Computed values

When orthorhombic NbZr2TiN2 in Amm2 (at the lattice parameters of HfZr2TiN2) is calculated with DFT (r2SCAN), the mean density of states in a window of roughly ±0.2 eV centred on EF is 0.440 states/eV per atom, the direction-averaged Drude plasma frequency is 3.543 eV and the direction-averaged resistivity scaling figure of merit (ρ0λ) is 16.69 10⁻¹⁶ Ω m².
When Co6Zn3Sn2Pb in Immm is calculated with DFT (PBEsol), the V/N is 13 Å³/atom.
We ran hybrid DFT (HSE06) on trigonal MgPb2S3 in P3m1 and found that its theoretical bandgap is 1.7 eV.
When tetragonal Ru8Ga in I4/mmm is calculated with r²SCAN+rVV10, the mean density of states in a window of roughly ±0.2 eV centred on EF is 0.770 states/eV per atom.
When orthorhombic TiW in Amm2 is calculated with DFT (PBEsol), the electron-phonon interaction constant lambda is 0.611 and the average distance an electron travels between collisions at room temperature is 3.393 nm.
We ran DFT (r2SCAN) on cubic tricopper arsenide (Cu3As) in Pm-3m and found that its lattice parameter along the a axis is 4.530 Å, its density is 4.744 g/cm3, its mean NN distance is 2.265 Å and its mean separation ⟨d⟩ between copper and its 2 closest neighbors is 2.265 Å. Experimentally, Cu3As (domeykite, I-43d) has a density of 7.95 g/cm³ (calculated from cell, X-ray).
When tetragonal LaCuGe2Si in I4mm is calculated with MACE-MPA-0 (machine-learned potential), the V/N is 19 Å³/atom.
When orthorhombic vanadium monoboride (VB) in Pnma is calculated with hybrid DFT (HSE06) (remark: without LO-TO splitting), the ω_max(Γ) is 803 cm⁻¹.
We ran r²SCAN+D3(BJ) on orthorhombic Al2ZrO5 in Cmcm and found that its lowest zone-centre optic mode frequency (negative when imaginary) is 14.73 cm⁻¹, its average high-frequency dielectric constant is 3.441 and its n_avg (long-wavelength limit, mean over directions) is 1.855.
When orthorhombic Be2C3 in Pnnm (under uniaxial strain of +3.6% in the [010] direction) is calculated with DFT (LDA), the static dielectric constant ε0 is 14.
We ran rigid-ion Morse (force field) on monoclinic Mg2Zn2SnGeO8 in C2/m (remark: without LO-TO splitting) and found that its ω_max(Γ) is 816 cm⁻¹.
We ran hybrid DFT (HSE06) on orthorhombic MgVO3 in Cmcm (under biaxial strain of +1.6% in the (100) plane) and found that its lattice parameter along the a axis is 5.219 Å, its b-axis length is 10.24 Å, its cell parameter along the c axis is 5.300 Å, its density is 2.890 g/cm3, its mean NN distance is 1.831 Å and its minimum first-shell coordination distance d_min of V is 1.639 Å.
When rhombohedral AgLiSn2Br6 in R3 (at the lattice parameters of NaLiSn2Br6) is calculated with hybrid DFT (HSE06), the theoretical minimum direct band gap is 3.799 eV.
When orthorhombic Ga3AlPAs3 in Pmm2 (under uniaxial strain of +1.5% in the [010] direction) is calculated with DFT (r2SCAN), the V/N is 22 Å³/atom.
When hexagonal HfZr2VN4 in P-6m2 is calculated with hybrid DFT (HSE06), the V/N is 11 Å³/atom.
We ran DFT (LDA) on rhombohedral CaSb2SnO6 in R3 and found that its theoretical minimum direct band gap is 3.143 eV.
When cubic ZrPtPb in F-43m is calculated with DFT (PBEsol), the formation enthalpy is -0.8 eV atom⁻¹.
We ran AM05 on cubic MgTiCuPt in F-43m and found that its mean density of states in a window of roughly ±0.2 eV centred on EF is 0.797 states/eV per atom and its average electron speed at the Fermi level is 3.178 10⁵ m/s.
We ran DFT (PBEsol) on hexagonal delafossite YCuO2 and found that its V/N is 15 Å³/atom.
We ran rVV10 on Mg3AuGa3Ge2 in P-62m and found that its theoretical bandgap is 0.0 eV.
When monoclinic potassium silanide (KSiH3) in P21/m (at the lattice parameters of RbSiH3) is calculated with DFT (PBEsol), the theoretical bandgap is 2.1 eV.
When tetragonal In4BiSb2Se in I-42m (under biaxial strain of -1% in the (100) plane) is calculated with DFT (r2SCAN), the mean density of states in a window of roughly ±0.2 eV centred on EF is 0.254 states/eV per atom, the energy relative to the unstrained structure is 0.941 meV/atom and the half-trace of the in-plane stress tensor (compression negative) is -0.422 GPa.
When trigonal Cs2LiInCl6 in P-3m1 is calculated with DFT (PBEsol), the static dielectric constant ε0 is 9.
We ran DFT (LDA) on monoclinic BClBrI in P21/m (under 2 GPa) and found that its theoretical minimum direct band gap is 3.076 eV.
We ran PBEsol+DMFT on trigonal VInPF6 in P3 and found that its largest local d moment surviving at long times in the paramagnet is 2.965 μ_B and its maximum instantaneous local moment of a d shell is 2.995 μ_B.
We ran PET-OMat-S (machine-learned potential) on TiV2MoO6 in R3 (+2.4% biaxial strain in the (11-20) plane) (remark: without LO-TO splitting) and found that its ω_max(Γ) is 619 cm⁻¹.
When trigonal InAl5N4P2 in P3m1 (at the lattice parameters of GaAl5N4P2) is calculated with hybrid DFT (HSE06), the mean density of states in a window of roughly ±0.4 eV centred on EF is 0.084 states/eV per atom.
We ran PET-OMAD-S+D3(BJ) (machine-learned potential) on Te2As2Se in C2/m and found that its V/N is 24 Å³/atom.
We ran SevenNet-0 (machine-learned potential) on PdIn in P63/mmc and found that its lowest zone-centre optic mode frequency (negative when imaginary) is 100.7 cm⁻¹.
When Na3AuO in Pm-3m (+3% biaxial strain in the (001) plane, other dimensions held) is calculated with DFT (PBEsol), the theoretical minimum direct band gap is 0.977 eV.
When cubic BaMoO3 is calculated with HSE12s (remark: without LO-TO splitting), the ω_max(Γ) is 554 cm⁻¹.
When tetragonal TaCo3Zn2 in P4/mmm is calculated with optB88-vdW (remark: doubtful: it includes the strain energy of another functional's geometry), the formation enthalpy is -0.1 eV atom⁻¹.